Computed values

PBE0-D3(BJ)//ωB97X-D3(BJ) run on TiHCl2⁺ formation from gas-phase TiHCl3 (e⁻ + TiHCl3 → TiHCl2⁺ + Cl + 2e⁻) (remark: not checked against measurements; a ground state's spin is unsure) finished: reaction threshold energy from thermochemistry at 0 K = 12.81 eV
r2SCAN+rVV10 run on OH-terminated amorphous SiO2 (4.1 OH nm⁻²), reaction C2H3O2* + H2 → AcOH + H* at a full inhibitor layer of acetic acid (bound by AcOH + OH* → C2H3O2* + H2O; 3.4 per nm²), A = 1.45 nm² per cell (remark: one patch of a glass that a learned potential made; the slab has a lower form) finished: length of the new H-Si bond in the product = 1.47 Å
r2SCAN+rVV10 run on bare Ru(0001), C atom (bonded to 3 H and Hf; one of 2 alike) of intact adsorbed HfCp2Me2, coverage 0.99 per nm² (remark: at best metastable, as a reacted form is lower) finished: length of the shortest carbon–hydrogen bond = 1.09 Å, C-H bond length (max) = 1.10 Å, d_C-Hf = 2.23 Å, vertical distance above the highest heavy atom of the adsorbate-free surface = 5.1 Å
LAK on r2SCAN geometries run on InGaZnO4 in a low-density amorphous state at 5.24 g/cm³, O atom (bonded to 3 Ga at 1.87 to 1.94 Å), quenched structure 7, no defects (remark: such values missed their lab check; a learned potential made the glass) finished: C_Q (e²qQ/h) of ¹⁷O = 4.27 MHz
r2SCAN+rVV10 run on Ta_5 cluster on the bare buckled-dimer Si(100) surface in its p(2×2) cell (remark: this method missed its lab check; reactions weren't searched for, so a lower one may exist) finished: energy of a surface-bond-breaking form relative to the ground-state intact form = -1.32 eV
r2SCAN (VASP) run on AlP in F-43m, In on Al's site at the intrinsic stacking fault on (111), charge 0 finished: ΔV_rel at a site remote from the fault plane = 8.8 Å^3
ωB97M-V//ωB97X-D3(BJ) run on gas-phase dissociation AlHPh⁻ → AlH + Ph⁻ (remark: not checked against measurements) finished: E_diss at 0 K = 2.43 eV
transition-state theory on HSE06-D3(BJ)//r2SCAN+rVV10 run on OH-terminated amorphous Al2O3 (7.2 OH nm⁻²), reaction O-[C3H9Si]* + MoCl5 → O-MoCl4* + [C3H9Si]Cl at a full inhibitor layer of (dimethylamino)trimethylsilane (bound by SiMe3(NMe2) + H* → SiC3H9* + C2H7N; 2.7 per nm²), less one molecule per cell,, cell footprint 1.11 nm², gas pressure set to 10 Pa (remark: not checked against measurements; one patch of a glass that a learned potential made; the slab has a lower form; with estimated vibrations) finished: log10(k/s⁻¹) from the adsorbed state at 400 °C = 1.2